Calculated properties

Compound  Space group  System  Functional  Computed lowest direct bandgap [eV]
Al$_{2}$GaInN$_{4}$  Cm  -1.2% uniaxial strain along [010]  HSE06@PBE  3.039
Al$_{4}$KO$_{6}$I  P6/mmm  -  DFT (LDA)  1.798